In experiments on unstrained CaO (Fm-3m), the band gap is 6.9 eV (direct, optical).
Q: What does HSE06 give for CaO (+1.6% biaxial strain in the (111) plane, other dimensions held)?
A: The computed band gap is 5.22 eV.

Q: What does GW (G0W0@PBE) give for tetragonal ordered Sc0.5Al0.5N (P4/mmm, tetragonal) (+3.6% biaxial strain in the (001) plane)?
A: The computed band gap is 1.77 eV.

Q: What does HSE06 give for tetragonal Mg2Y2Au2AgZn (P-4m2, tetragonal)?
A: The computed band gap is 0.00 eV.

Q: What does HSE06 give for monoclinic Sr2TaNbF14 (Pm, monoclinic) (-0.75% biaxial strain in the (001) plane)?
A: The computed band gap is 6.93 eV.